| Compound | Space group | Theory | Atomic volume [Å³ per atom] |
|---|---|---|---|
| CaMn2NAs | Cmcm | SevenNet-l3i5 (machine-learned potential) | 15 |